Computed values

Si(111) with one F on each top Si atom, etch step (*Si)SiF3 → *SiF + SiF2(g) (SiF2 leaving; once the site has reacted with 2 F2), periodic surface cell, 1.15 nm² in area by transition-state theory on RPBE//r2SCAN+rVV10 (remark: r2SCAN+rVV10 missed its lab check on barriers; an adsorbed atom starts beneath the surface; the products lie above the transition state; the saddle may be that of another motion) => log10 of the rate constant of crossing the barrier in s⁻¹ (25 °C) -12.4, log10 of the rate constant of crossing the barrier in s⁻¹ (250 °C) -1.2, log10 of the rate constant of crossing the barrier in s⁻¹ (600 °C) 4.7
otherwise H-terminated 4H-SiC(0001), reaction CH3* + H* → CH4(g) (recombinative desorption) at two neighbouring top atoms (Si-CH3 and Si-H), simulation box cross-sectional area: 0.98 nm2 by transition-state theory on r2SCAN+rVV10 (remark: this method missed its lab check on barriers; a spin crossing wasn't calculated) => log10 of the rate constant of crossing the barrier in s⁻¹ (1100 °C) 1.3, log10 of the rate constant of crossing the barrier in s⁻¹ (1350 °C) 3.2, log10 of the rate constant of crossing the barrier in s⁻¹ (1600 °C) 4.6
amorphous SiO2 with 4.1 × 10¹⁴ Si-CH3 groups/cm², etch step (*O)3Si(CH3) + HF(g) + HF(g) → (*O)2SiF(CH3) + *OH + HF(g) (HF breaking the Si-O back bond, with a second HF as the proton's relay), Si site with initial Si-O bond lengths of 1.61, 1.64 and 1.66 Å and Si-C of 1.84 Å, cleavage of the 1.66 Å bond, 1.45 nm² surface cell by transition-state theory on HSE06-D3(BJ)//r2SCAN+rVV10 with a CCSD(T) cluster correction (remark: r2SCAN+rVV10 missed its lab check on barriers; may include the release of crowding strain; one patch of a glass that a learned potential made; one site of one small amorphous model) => log10 of the rate constant of crossing the barrier in s⁻¹ (from the adsorbed state, 25 °C) -9.6, log10 of the rate constant of crossing the barrier in s⁻¹ (from the adsorbed state, 250 °C) -0.9, log10 of the rate constant of crossing the barrier in s⁻¹ (from the adsorbed state, 600 °C) 3.7
hydroxylated (-111) surface of monoclinic HfO2, bearing 2.3 terminal and 2.3 bridging OH groups per square nanometre, reaction O-H* + O-Hf(NMe2)3* → (O)2Hf(NMe2)2* + HNMe2 (later ligand exchange; following O-H* + Hf(NMe2)4 → O-Hf(NMe2)3* + HNMe2; the grafted Hf is bonded to two O of the surface), slab model with a 1.31 nm² lateral cell by transition-state theory on r2SCAN+rVV10 (remark: this method missed its lab check on barriers; the products lie above the transition state) => log10 of the rate constant of crossing the barrier in s⁻¹ (100 °C) -3.3, log10 of the rate constant of crossing the barrier in s⁻¹ (200 °C) 0.2, log10 of the rate constant of crossing the barrier in s⁻¹ (300 °C) 2.5, log10 of the rate constant of crossing the barrier in s⁻¹ (400 °C) 4.1
clean Si(001)-2×1, with its top layer of Ge, reaction P (adatom) + Ge (top layer) → P (top layer) + Ge (adatom) (an adatom's exchange into the top layer), 2.36 nm² cell by transition-state theory on r2SCAN+rVV10 (remark: not checked against measurements) => log10 of the rate constant of crossing the barrier in s⁻¹ (400 °C) 7.1, log10 of the rate constant of crossing the barrier in s⁻¹ (600 °C) 8.4, log10 of the rate constant of crossing the barrier in s⁻¹ (800 °C) 9.2, log10 of the rate constant of crossing the barrier in s⁻¹ (1000 °C) 9.8
Si(001)-(2×1):H surface with SB steps of the rebonded type, bare only at the reaction site, reaction SiH3CH3(g) → SiH2CH3* + H* (dissociative adsorption; SiH2CH3 goes to the Ge atom and H to the Si atom) at two neighbouring rebonded atoms at a step's foot (bare Si and bare Ge), slab model with a 4.73 nm² lateral cell by transition-state theory on r2SCAN+rVV10 (remark: this method missed its lab check on barriers) => log10 of the rate constant of crossing the barrier in s⁻¹ (from the adsorbed state, 800 °C) 11.4, log10 of the rate constant of crossing the barrier in s⁻¹ (from the adsorbed state, 1000 °C) 11.6
otherwise H-covered Ge(001)-2×1, reaction Cl* + H* → HCl(g) (recombinative desorption; both atoms leave one Ge atom) with both atoms from the first of two neighbouring top atoms that aren't dimerised (GeH-Cl and GeH-H), 2.56 nm² cell by transition-state theory on r2SCAN+rVV10 (remark: this method missed its lab check on barriers) => log10 of the rate constant of crossing the barrier in s⁻¹ (300 °C) -2.5, log10 of the rate constant of crossing the barrier in s⁻¹ (400 °C) -0.1, log10 of the rate constant of crossing the barrier in s⁻¹ (500 °C) 1.8
clean 2×1 Si(001) with all top-layer sites occupied by antimony, reaction Sn (adatom) + Sb (top layer) → Sn (top layer) + Sb (adatom) (an adatom's exchange into the top layer), slab model with a 2.36 nm² lateral cell by transition-state theory on HSE06-D3(BJ)//r2SCAN+rVV10 (remark: not checked against measurements; a spin crossing wasn't calculated; the path was followed in a higher electronic state) => log10 of the rate constant of crossing the barrier in s⁻¹ (400 °C) 3.5, log10 of the rate constant of crossing the barrier in s⁻¹ (600 °C) 5.5, log10 of the rate constant of crossing the barrier in s⁻¹ (800 °C) 6.8, log10 of the rate constant of crossing the barrier in s⁻¹ (1000 °C) 7.7